DFT results

hexagonal zinc monosulfide (uniaxial strain ∥ [0001]: +1%, transverse dimensions constant) was studied in GGA-PBEsol, where its total energy per atom referenced to zero strain equals 0.471 meV/atom and its uniaxial stress (tension positive) equals 1.453 GPa. Within GGA-PBEsol, rocksalt magnesium monoxide (under biaxial strain of -1.2% in the (001) plane) is found to have a total energy per atom referenced to zero strain of 2.900 meV/atom and a ⟨σ_∥⟩ (tension positive) of -4.224 GPa. K₂PdBr₄ (dipotassium tetrabromopalladate) in P4/mmm (under uniaxial strain of +2% in the [001] direction) was studied in WC, where its total energy per atom referenced to zero strain equals 0.635 meV/atom and its uniaxial stress (tension positive) equals 0.322 GPa. rocksalt yttrium monoselenide in Fm3̄m (under biaxial strain of +1% in the (001) plane) was studied in PET-MAD-S 1.6 (machine-learned potential), where its total energy per atom referenced to zero strain equals 2.960 meV/atom and its ⟨σ_∥⟩ (tension positive) equals 1.930 GPa. Within rev-vdW-DF2, Na2Te in Fm-3m (+1.6% uniaxial strain along [110]) is found to have a total energy per atom referenced to zero strain of 0.526 meV/atom and a uniaxial stress (tension positive) of 0.481 GPa. Within Stillinger-Weber (force field), ordered CdS₀.₅Se₀.₅ in P4̄m2 (under biaxial strain of -1.6% in the (001) plane) is found to have a total energy per atom referenced to zero strain of 4.554 meV/atom and a ⟨σ_∥⟩ (tension positive) of -1.770 GPa. hcp zinc metal (under biaxial strain of -1.2% in the (0001) plane) was studied in GGA-PBEsol (remark: doubtful), where its total energy per atom referenced to zero strain equals 3.467 meV/atom. HfPtSi in F4̄3m (under biaxial strain of -1.2% in the (001) plane) was studied in PET-OMat-S (machine-learned potential), where its total energy per atom referenced to zero strain equals 4.306 meV/atom and its ⟨σ_∥⟩ (tension positive) equals -3.066 GPa. YScGaN₃ in P3m1 (under biaxial strain of -0.75% in the (0001) plane) was studied in PET-MAD-S 1.6 (machine-learned potential), where its total energy per atom referenced to zero strain equals 1.844 meV/atom and its ⟨σ_∥⟩ (tension positive) equals -3.406 GPa. Within GFN1-xTB (tight binding), hexagonal close-packed titanium (under biaxial strain of +3% in the (0001) plane) is found to have a total energy per atom referenced to zero strain of 27.34 meV/atom and a ⟨σ_∥⟩ (tension positive) of 6.784 GPa. CaF₂ (calcium difluoride) in Fm3̄m (under biaxial strain of -1% in the (001) plane) was studied in PET-MAD-S 1.6 (machine-learned potential), where its total energy per atom referenced to zero strain equals 1.467 meV/atom and its ⟨σ_∥⟩ (tension positive) equals -1.761 GPa. beta-cristobalite SiO2 in I-42d (+0.75% biaxial strain in the (001) plane) was studied in BKS (force field) (remark: doubtful), where its total energy per atom referenced to zero strain equals 0.824 meV/atom and its ⟨σ_∥⟩ (tension positive) equals 1.038 GPa. zinc-blende InP in F-43m (-1.5% biaxial strain in the (111) plane) was studied in PET-OMAD-S (machine-learned potential), where its total energy per atom referenced to zero strain equals 4.868 meV/atom and its ⟨σ_∥⟩ (tension positive) equals -2.078 GPa. K2NiF4-type dibarium stannate (uniaxial strain ∥ [001]: +1.6%, transverse dimensions constant) was studied in optB88-vdW, where its total energy per atom referenced to zero strain equals 2.399 meV/atom and its uniaxial stress (tension positive) equals 2.695 GPa. Within GGA-PBEsol, Li₂O (dilithium oxide) in Fm3̄m (under +2.25% shear between [001] and [110]) is found to have a total energy per atom referenced to zero strain of 0.743 meV/atom and a shear component of the stress tensor of 1.319 GPa. blue gold (AuIn₂) (under biaxial strain of +2% in the (111) plane) was studied in GGA-PBEsol (remark: doubtful), where its total energy per atom referenced to zero strain equals 5.544 meV/atom. Within PBEsol+D3(BJ), ZnO (zinc monoxide) in F4̄3m (under uniaxial strain of -4.5% in the [111] direction) is found to have a total energy per atom referenced to zero strain of 9.804 meV/atom and a uniaxial stress (tension positive) of -5.878 GPa. ordered Sn₀.₅Ge₀.₂₅Si₀.₂₅ in P4̄m2 (uniaxial strain ∥ [001]: +3%, transverse dimensions constant) was studied in GFN1-xTB (tight binding), where its total energy per atom referenced to zero strain equals 6.464 meV/atom and its uniaxial stress (tension positive) equals 2.425 GPa. Within MACE-MPA-0 (machine-learned potential), rhombohedral Sb in R-3m (+1% uniaxial strain along [1-100], other dimensions held) (remark: doubtful: it relaxed to a cell whose proportions differ from the given one's by over 8%) is found to have a total energy per atom referenced to zero strain of 0.724 meV/atom and a uniaxial stress (tension positive) of 0.708 GPa. hexagonal rhenium diboride (under uniaxial strain of -0.5% in the [0001] direction) was studied in PET-OMAD-S (machine-learned potential), where its total energy per atom referenced to zero strain equals 0.552 meV/atom and its uniaxial stress (tension positive) equals -4.076 GPa. 2H-carborundum (uniaxial strain ∥ [0001]: +2.4%, transverse dimensions constant) was studied in GGA-PBEsol, where its total energy per atom referenced to zero strain equals 9.759 meV/atom and its uniaxial stress (tension positive) equals 12.43 GPa. δ-Al3Ni2 in P-3m1 (+3% uniaxial strain along [0001], other dimensions held) was studied in EAM (force field), where its total energy per atom referenced to zero strain equals 5.140 meV/atom and its uniaxial stress (tension positive) equals 3.384 GPa. c-boron nitride (under uniaxial strain of +1.2% in the [001] direction) was studied in non-SCC DFTB (tight binding), where its total energy per atom referenced to zero strain equals 1.754 meV/atom and its uniaxial stress (tension positive) equals 7.350 GPa. Within PET-MAD-S 1.6 (machine-learned potential), BeZnSeTe in P3m1 (under biaxial strain of -0.75% in the (0001) plane) is found to have a total energy per atom referenced to zero strain of 1.039 meV/atom and a ⟨σ_∥⟩ (tension positive) of -1.003 GPa. Within SevenNet-l3i5 (machine-learned potential), wurtzite SiGe in P63mc (+3.6% biaxial strain in the (0001) plane) is found to have a total energy per atom referenced to zero strain of 24.84 meV/atom and a ⟨σ_∥⟩ (tension positive) of 4.684 GPa. Within GGA-PBEsol, fcc calcium metal (under biaxial strain of +1% in the (111) plane) is found to have a total energy per atom referenced to zero strain of 0.893 meV/atom and a ⟨σ_∥⟩ (tension positive) of 0.375 GPa. Within PBE+D3(BJ), zincblende cadmium(II) selenide (under biaxial strain of +1.6% in the (001) plane) is found to have a total energy per atom referenced to zero strain of 1.646 meV/atom and a ⟨σ_∥⟩ (tension positive) of 0.529 GPa. rock-salt SrO in Fm-3m (+1% biaxial strain in the (111) plane) was studied in rigid-ion Morse (force field), where its total energy per atom referenced to zero strain equals 1.181 meV/atom and its ⟨σ_∥⟩ (tension positive) equals 1.099 GPa. fcc Ir in Fm-3m (+3% biaxial strain in the (001) plane) was studied in GFN1-xTB (tight binding), where its total energy per atom referenced to zero strain equals 31.72 meV/atom and its ⟨σ_∥⟩ (tension positive) equals 9.459 GPa. Within LDA, cubic boron monoarsenide (under biaxial strain of +2.4% in the (110) plane) is found to have a total energy per atom referenced to zero strain of 16.83 meV/atom and a ⟨σ_∥⟩ (tension positive) of 8.143 GPa. TiMoN₂ in Imm2 (under biaxial strain of -2.4% in the (001) plane, other dimensions fixed) was studied in r²SCAN, where its total energy per atom referenced to zero strain equals 34.23 meV/atom and its ⟨σ_∥⟩ (tension positive) equals -24.12 GPa. Within GGA-PBE, antiperovskite Ca₃NSb (under uniaxial strain of +3.6% in the [001] direction) is found to have a total energy per atom referenced to zero strain of 9.563 meV/atom and a uniaxial stress (tension positive) of 3.560 GPa.